DFT results

formula, space group, system, method, "distance from the Sc atom to its nearest neighbour, N (charge +1) [Å]", displacement of the Sc atom from the lattice site (charge +1) [Å], "distance from the Sc atom to its nearest neighbour, N (charge 0) [Å]", displacement of the Sc atom from the lattice site (charge 0) [Å]
monoclinic ordered Ga0.125Al0.875N, #8, "Sc_{Ga} center, ordered phase of the alloy", DFT-r2SCAN, 2.02, 0.11, 2.05, 0.05